## Cs2RbMg3H9 (R-3m), -2% uniaxial strain along [11-20]
HSE06 results
average volume per atom: 16 A^3/atom

## BaZn2O3 (Immm)
PBEsol results
VRH shear modulus G: 54.42 GPa
VRH Young's modulus: 143.0 GPa
Poisson's ratio (Hill): 0.313
polycrystalline longitudinal sound velocity: 5.488 km/s
speed of sound (shear waves, polycrystal): 2.861 km/s

## Cd2HfSnO6 (R3), -3% equibiaxial strain in (0001)
r2SCAN results
lattice strain perpendicular to the (0001) planes: 3.535 %

## ZrTa2GaC2 (P63mc)
r2SCAN results
density: 10.85 g/cc
mean nearest-neighbour distance: 2.320 Å
lattice parameter a: 3.205 Å
c: 18.81 Å
mean Ga-site bond distance (CN = 12): 3.043 Å

## RuCuAl (P4/nmm), in the unit cell of FeCuAl
r2SCAN results
mean nearest-neighbour distance: 2.488 Å
mean Ru-site bond distance (CN = 14): 2.744 Å

## Ga2Al2Te3S3 (Cm)
MACE-MPA-0+D3(BJ) (machine-learned potential) results
incompressibility: 33 GPa

## CSi3 (P-6m2)
HSE06 results
density of states N(E) averaged over approximately E_F ± 0.2 eV: 0.094 states/eV per atom

## TiVGeSi3 (C2)
HSE06 results
remark: doubtful: it includes the strain energy of another functional's geometry
formation energy from the elements: -0.5 eV/atom

## InGa2Sb2As (Imm2)
HSE06 results
calculated E_g: 0.6 eV

## ZnCN2 (C2/m)
PBEsol results
remark: doubtful: it relaxed to a cell whose proportions differ from the given one's by over 8%
frequency of the highest optical mode at Γ in the computed cell: 2073 cm⁻¹

## Ca3Zn2Ga (P4/mmm), +1% equibiaxial strain in (100)
r2SCAN results
density of states N(E) averaged over approximately E_F ± 0.2 eV: 0.497 states/eV per atom
E_strained − E_unstrained: 0.979 meV/atom
avg. in-plane stress (+ = tension): 0.720 GPa

## CsTlSe (C2/m)
rMS-RPBEl results
average volume per atom: 46 A^3/atom

## CaSn2Sb (P4/mmm), (001)-plane biaxial strain: -4.5%, cell clamped out of plane
PET-OMat-S (machine-learned potential) results
softest optical mode frequency at q = 0 (negative if unstable): 63.58 cm⁻¹

## Li2CaBr4 (C2/m)
PET-OMat-S (machine-learned potential) results
remark: without LO-TO splitting
highest phonon wavenumber at q = 0 (without LO–TO splitting): 335 cm⁻¹

## Mg3BN3 (P4/mmm), +1.6% equibiaxial strain in (001)
optB88-vdW results
E_strained − E_unstrained: 4.150 meV/atom
avg. in-plane stress (+ = tension): 3.794 GPa

## YSeF (P63mc), in the unit cell of BiSeF
r2SCAN results
softest optical mode frequency at q = 0 (negative if unstable): 42.13 cm⁻¹
mean electronic dielectric constant ε_∞: 4.422
polarization-averaged long-wavelength refractive index: 2.103
linear birefringence (e-ray index minus o-ray index): -0.085

## LiLaSTe (P3m1)
MACE-MPA-0 (machine-learned potential) results
stiffness matrix element C44: 9.28 GPa
Poisson's ratio (Hill): 0.312
polycrystalline longitudinal sound velocity: 3.546 km/s
speed of sound (shear waves, polycrystal): 1.852 km/s
Debye temperature from elastic constants: 198.3 K

## Zn2SiSeS3 (P1)
r2SCAN results
electron effective mass: 0.26 m₀

## ZrNiGe (Pnma)
r2SCAN results
density of states N(E) averaged over approximately E_F ± 0.4 eV: 0.433 states/eV per atom

## CaPtF (R-3m)
PBEsol results
incompressibility: 92 GPa

## Pb2SnSTe2 (P3m1), +1.6% equibiaxial strain in (0001)
LDA results
softest optical mode frequency at q = 0 (negative if unstable): -47.85 cm⁻¹

## Be2Cd2SeTe3 (Amm2)
PBEsol results
incompressibility: 52 GPa

## NbMoSi2 (Imm2), in the unit cell of NbMoAs2
AM05 results
density of states N(E) averaged over approximately E_F ± 0.2 eV: 0.636 states/eV per atom
mean Fermi speed: 3.083 10⁵ m/s

## CeSH (P63/mmc), in the unit cell of CeSeH
PBEsol results
remark: without LO-TO splitting
highest phonon wavenumber at q = 0 (without LO–TO splitting): 1069 cm⁻¹